Computed values

Measurements on ZnSO4 (phase not stated) find a formation enthalpy of -982.8 kJ/mol (298 K, anhydrous). We ran DFT (PBE) on ZnSO$_4$ (F-43m) and found that its formation energy is -1.33 eV per atom.

We ran CHGNet 0.3.0 (machine-learned potential) on Al$_6$Cu$_4$CoIr (P2/m) (at 8 GPa) and found that its volume is 13.1 Å³ per atom.